Simulation summary

[RPA@r2SCAN] ordered Hf₀.₅Ti₁.₅N (space group P4mm): formation energy = -1.23 eV/atom
[DFT (r2SCAN)] Sr4AuCd3 (space group Pmm2): formation energy = -0.44 eV/atom
[RPA@r2SCAN] MnHfF₆ (space group R3̄) (remark: doubtful: it includes the strain energy of another functional's geometry): formation energy = -3.57 eV/atom
[vdW-DF-cx] SnW₃S₃Se₅ (space group P3m1) (remark: doubtful: it includes the strain energy of another functional's geometry): formation energy = -0.47 eV/atom
[DFT (PBEsol)] TiRuPtAl (space group I4̄m2): formation energy = -0.90 eV/atom
[PET-OMat-S (machine-learned potential)] MgLaNi₂Sb₂ (space group P3̄m1): formation energy = -0.63 eV/atom
[PET-OMat-S (machine-learned potential)] NbSi7C8 (space group P3m1): formation energy = -0.15 eV/atom
[DFT-LDA] TiPt₂SSe₅ (space group P3m1) (remark: doubtful: it includes the strain energy of another functional's geometry): formation energy = -0.64 eV/atom
[hybrid DFT (HSE06)] ordered Cs₀.₅K₀.₅NbO₃ (space group Amm2): formation energy = -2.53 eV/atom
[DFT (r2SCAN)] Cs3K3As2 (space group R-3m): formation energy = -0.27 eV/atom
[SCAN] Lu₂TiNbO₇ (space group Cm) (remark: doubtful: it includes the strain energy of another functional's geometry): formation energy = -3.45 eV/atom
[AM05] cubic perovskite SnTiO₃, started as Pmmm: formation energy = -2.28 eV/atom
[PET-OMat-S (machine-learned potential)] GdScSi (space group I4/mmm): formation energy = -0.65 eV/atom
[PET-OMat-S (machine-learned potential)] Zr₂MnIn (space group P4/mmm): formation energy = -0.21 eV/atom
[DFT (r2SCAN)] Ti₃Pd₄ (space group I4/mmm): formation energy = -0.59 eV/atom
[DFT (PBEsol)] RuNiCo₆ (space group Pmm2): formation energy = 0.06 eV/atom